{"compound": "TiMo2NbC4", "space_group": "Pmm2", "method": "MACE-MPA-0 (machine-learned potential)", "V/N [Å³ per atom]": 10.6}
{"compound": "RuRh₅", "space_group": "Cmmm", "method": "MACE-MPA-0 (machine-learned potential)", "V/N [Å³ per atom]": 14.1}
{"compound": "TiNb₂Ga", "space_group": "P4₂/mmc", "method": "HSEsol", "V/N [Å³ per atom]": 16.3}
{"compound": "ordered MgSb₁.₅As₀.₅", "space_group": "C2", "method": "r2SCAN", "V/N [Å³ per atom]": 29.3}
{"compound": "Sr2MgSb2", "space_group": "Cmc21", "method": "PET-OMat-S (machine-learned potential)", "V/N [Å³ per atom]": 34.7}
{"compound": "Ir₂CuMg", "space_group": "Cmm2", "method": "PET-OMAD-S (machine-learned potential)", "V/N [Å³ per atom]": 14.2}
{"compound": "LaYV₂O₈", "space_group": "I-4m2", "system": "external pressure of 6 GPa", "method": "HSE06", "V/N [Å³ per atom]": 13.6}
{"compound": "YZrSn₄", "space_group": "F-43m", "method": "SOGGA11", "V/N [Å³ per atom]": 27.2}
{"compound": "NaIn₂GaF₆", "space_group": "Fm-3m", "method": "optB88-vdW", "V/N [Å³ per atom]": 15.2}
{"compound": "NaLi₃Cl₂I₂", "space_group": "C2", "method": "PBEsol", "V/N [Å³ per atom]": 27.5}
{"compound": "HfZrMo₂Si₂", "space_group": "Cm", "method": "r2SCAN+SOC", "V/N [Å³ per atom]": 16.5}
{"compound": "Sn₂CGe", "space_group": "P6₃mc", "system": "-3.6% equibiaxial strain in (10-10)", "method": "r2SCAN", "V/N [Å³ per atom]": 21.0}